Calculated properties

formula	symmetry	system	method	N(E) within ~0.4 eV of EF [states/eV per atom]
ZrPtPdIn	F-43m	neutral Zr-on-Pt antisite, 32-atom cell	r²SCAN+SOC	0.588
Mg6RhIn2	P31m, trigonal	neutral Rh_In, 54-atom simulation cell	PBEsol	0.388
TaZrS4	P2/m, monoclinic	neutral Ta_i, 24-atom simulation cell	r²SCAN+D3(BJ)	0.471
Y3ZrIr8	Cm, monoclinic	Sc_Y (next to 12 Ir, 1 Y and 3 Zr), 1 out of 9	r2SCAN	0.692
Zr5Sn4	P63/mcm	-	r2SCAN	0.550
Hf2Ti6C5	Cm, monoclinic	Mo_Hf (4-fold site), 1 out of 4	PBEsol	0.464
Zr2V3Al	R-3m, rhombohedral	-	GAM	1.637
TiNi2Al5	P2/m, monoclinic	In_Al (site 3 of 4), 1 out of 20	r2SCAN	0.560